PBEsol ΔSCF on r2SCAN+rVV10 geometries run on clean Rh(111), surface Rh atom (bonded to 9 Rh, and to W of the adsorbate; level with the adsorbate-free surface's top heavy atom) beside intact adsorbed WOCl4, surface concentration Γ = 1.01 nm⁻² (remark: its lab check passed, but had no case like this; partly dissociated, with a bond stretched by over 18%; at best metastable, as a reacted form is lower) finished: Rh 3d5/2 core-level binding energy relative to EF (calibrated against one experimental peak) = 307.07 eV, EB(Rh 3d5/2) − EB(substrate Rh 3d5/2) = -0.15 eV